Formula, Case, Theory, Remark, Result
wurtzite-type GaN(0001) capacitor with N-terminated TaN(111) electrodes at zero bias, "8 cation planes thick, rock-salt TaN strained to fit the film, abrupt single-domain model, at the interface that the polarization points away from", r²SCAN+rVV10, not checked against measurements; an electrode reconstructed, area-normalised count of contacts from film nitrogen to electrode tantalum 11.4 per nm²; shortest contact distance between film N and electrode Ta atoms 2.21 Å; average contact length d_avg from nitrogen in the film to tantalum in the electrode 2.21 Å; area-normalised count of contacts from film gallium to electrode tantalum 34.2 per nm²; shortest contact distance between film Ga and electrode Ta atoms 3.40 Å; average contact length d_avg from gallium in the film to tantalum in the electrode 3.40 Å
wurtzite-type AlN(0001) capacitor with Ta-terminated TaC(111) electrodes at zero bias, "8 cation planes thick, rock-salt TaC strained to fit the film, abrupt single-domain model, at the interface that the polarization points away from", r²SCAN+rVV10, not checked against measurements, area-normalised count of contacts from film nitrogen to electrode tantalum 12.0 per nm²; shortest contact distance between film N and electrode Ta atoms 2.13 Å; average contact length d_avg from nitrogen in the film to tantalum in the electrode 2.13 Å; area-normalised count of contacts from film aluminum to electrode tantalum 36.0 per nm²; shortest contact distance between film Al and electrode Ta atoms 3.22 Å; average contact length d_avg from aluminum in the film to tantalum in the electrode 3.22 Å
wurtzite-type Al0.67Sc0.33N(0001) capacitor with N-terminated TaN(111) electrodes at zero bias, "t = 8 cation layers, cation-ordered alloy (minority species in zigzag chains), TaN (B1) strained to lattice-match the film, abrupt monodomain model, P directed away from this interface", r²SCAN+rVV10, not checked against measurements; the electrode is strained by up to 5.4%; an electrode reconstructed, area-normalised count of contacts from film nitrogen to electrode tantalum 7.2 per nm²; shortest contact distance between film N and electrode Ta atoms 1.96 Å; average contact length d_avg from nitrogen in the film to tantalum in the electrode 1.96 Å; area-normalised count of contacts from film scandium to electrode nitrogen 3.6 per nm²; shortest contact distance between film Sc and electrode N atoms 2.49 Å; average contact length d_avg from scandium in the film to nitrogen in the electrode 2.49 Å